First-principles data

Q: What does HSE06 give for tetragonal Sc2Ag2Cr3WO16 [P-4m2, #115]?
A: The theoretical density is 4.847 g/cm3, the average nearest-neighbor distance ⟨d_NN⟩ is 1.769 Å, the lattice parameter a is 7.093 Å, the c is 6.139 Å, the average nearest-neighbor distance around Cr (CN = 4) is 1.635 Å and the average nearest-neighbor distance around W (CN = 4) is 1.782 Å.

Q: What does r2SCAN give for monoclinic Sc6Mn3AlGa2C3 [C2/m, #12]?
A: The theoretical density is 4.650 g/cm3, the average nearest-neighbor distance ⟨d_NN⟩ is 2.223 Å, the lattice parameter a is 9.773 Å, the cell parameter along the b axis is 6.411 Å, the c is 7.400 Å and the conventional unit-cell parameter β is 101.1 deg.

Q: What does PBEsol give for Cu2BiO3 [P21/c]?
A: The theoretical density is 8.008 g/cm3, the average nearest-neighbor distance ⟨d_NN⟩ is 1.934 Å, the lattice parameter a is 5.905 Å, the cell parameter along the b axis is 5.740 Å, the c is 11.02 Å and the conventional unit-cell parameter β is 121.5 deg.

Q: What does r2SCAN give for tetragonal Zr8Si [I4/mmm, #139]?
A: The theoretical density is 6.430 g/cm3, the average nearest-neighbor distance ⟨d_NN⟩ is 3.046 Å, the lattice parameter a is 9.581 Å, the c is 4.264 Å and the average nearest-neighbor distance around Zr (CN = 12) is 3.146 Å.